DFT results

## LaZr7Si8 in Cm
r2SCAN results
mean La-site bond distance (CN = 7): 2.925 Å